First-principles data

crystal & system & theory & ground-state Bader charge of Ga [e] & Δq_Bader(Ga) relative to the pristine bulk [e] \\
\hline
zinc-blende gallium arsenide & interstitial Pt atom (Pt_i), charge 0, atom: Ga with 4 As at 2.41 to 2.64 Å and 1 Pt at 2.46 Å, 2.5 Å from the defect & DFT-r2SCAN & 0.68 & 0.01 \\